DFT results

Within LDA, $\mathrm{Ag_{Zn}}$ in Ca1 Sc1 Zn4 [#216] (1-in-16 replacement) is found to have a D(E) averaged from about 0.4 eV below to about 0.4 eV above E$_{F}$ of 0.605 states/eV per atom.
Within PBEsol+DMFT, $\mathrm{C_{N}}$ in N2 Si1 Ti4 [#63] (1-in-12 replacement) is found to have a largest screened d-shell local moment in the paramagnetic phase of 0.119 μ_B and a maximum equal-time d-shell moment of 1.559 μ_B.